With r²SCAN+rVV10, we obtain for tetragonal (P42/nmc) HfO2 with Ag on 6.25% of the cation sites and compensating vacancies on 4.69% of the O sites (stress-free, one quasi-random Hf30Ag2O61 cell) (remark: the tetragonal cell is distorted, and is tetragonal only on average) a cell volume normalised by the number of cation sites of 33.15 Å3.
With DFT-PBEsol, we obtain for Ru diffusion along the Σ3(111)[11̄0] symmetric tilt GB in fcc Rh (remark: the same calculation in r2SCAN missed its lab check) an energy barrier for migration along [11̄0] of the pair formed by Ru on a Rh site and a Rh vacancy of 2.11 eV and an energy barrier for migration along [112̄] of the pair formed by Ru on a Rh site and a Rh vacancy of 2.11 eV.
Calculations on the polar Pca2₁ phase of Hf₀.₅Zr₀.₅O₂ with 12.5 cat.% La and compensating vacancies on 3.12% of O sites ((001) epitaxial film, biaxial strain of +2%, alloy modelled by one Hf₁₄Zr₁₄La₄O₆₂ SQS, spatially uniform switching by oxygen transit through the metal planes, via Pbcm) with DFT-r2SCAN (remark: not checked against measurements; the polar phase is strongly distorted; includes an atom's hop to another site) yield a barrier height for polarization switching of 175.6 meV per formula unit, a ΔE(reversed − initial), same dopant site occupancy of 44.2 meV per formula unit and a Ps along c (ΔP/2) of 79.2 μC cm⁻².
Calculations on the gas-phase dissociative electron attachment e⁻ + Sc(OH)(OEt)2 → Sc(OH)(OEt)⁻ + OEt with B2GP-PLYP-D3(BJ)//ωB97X-D3(BJ) (remark: not checked against measurements; a structure keeps a stray imaginary mode) yield a thermochemical onset at 0 K of 4.31 eV.
With r²SCAN on r²SCAN+rVV10 geometries, we obtain for intact adsorbed CF on Ru(0001) fully covered with fcc-site H (surface coverage 0.99 nm⁻²) (remark: at best metastable, as a reacted form is lower; a bond of the surface opens) a work function with the adsorbate present of 5.09 eV.
Calculations on substitutional C on the Si site adjacent to Li at an interstitial site (C_Si–Liᵢ) in low quartz (silicon dioxide) (charge 0, spin 1/2, about C1 symmetry, nucleus: Si with 4 O at 1.60 to 1.66 Å, 2.69 Å from the atom with the most spin) with r²SCAN on HSE06 geometries yield a net unpaired spin inside the atomic Voronoi polyhedron of 0.003 electrons.
Calculations on the reaction Mg-O + HF → Mg-F + H-O of one molecule with one Mg-O bond in amorphous phase of CaMgSi₂O₆ (at one 1.91 Å bond picked for a low product, with the attacked Mg bonded to 5 O, and the leaving O to 1 Si, 1 Mg and 1 Ca at angles of 98° and 123° to the bond, in the product) with r²SCAN+rVV10 (remark: a learned potential made the glass; other bonds change too; the molecule falls apart with no barrier; the attacked bond doesn't fully break) yield a Mg···O separation of the attacked centre and the leaving atom of 2.01 angstrom, a distance from the molecule-derived F to the attacked Mg site of 2.04 angstrom, a r(F_mol···H_transferred) of 2.89 angstrom and a distance between the leaving-group oxygen and the transferring hydrogen of 0.98 angstrom.
Calculations on Zr on Ru's site in Ru2Al3 (I4/mmm) (rich limits set by the pure elements or spontaneous vacancies, ignoring other compounds) with PBEsol on r²SCAN geometries (remark: not checked against measurements) yield a Zr impurity formation energy in the Ru-rich limit, referenced to bulk Zr of 1.39 eV and a Zr impurity formation energy in the Al-rich limit, referenced to bulk Zr of -0.28 eV.